{"compound": "W(110) with 3.5×10¹⁴ I/cm² on its terrace", "system": "etch step *WI + *I → WI2(g) (the W is an adatom, and takes I from the terrace), cell area 1.13 nm²", "method": "r²SCAN+rVV10", "TS Bader partial charge on the reacting I atom [e]": -0.45}